First-principles data

A cobalt dopant on an iron site in FePtNi$_6$ (space group Fm$\bar{3}$m) (1 in every 4 substituted) was studied in PET-OMat-S (machine-learned potential), where its ΔE$_{sub}$ equals 0.42 eV. Within DFT (PBE), a PbSi$_2$Ge$_3$(100) slab (space group I$\bar{4}$m2) (film 8.2 angstroms in thickness) is found to have a mean nearest-neighbor separation of 2.535 Å, a film thickness t from the outermost nuclear positions of 6.543 Å and a smallest interatomic separation of 2.412 Å.